DFT results

We ran HSE06 (relaxed in HSE06) on substitutional Cl at the O site in amorphous InGaZnO₄ quenched at 3 K/ps (at an O site originally bonded to Zn at 1.98 Å, In at 2.15 Å, In at 2.17 Å, In at 2.19 Å) (remark: a learned potential made the glass; not checked against measurements; one site in one model; includes a lasting rearrangement of the glass) and found that its transition level ε(+1/-1) measured down from the CBM is -0.93 eV.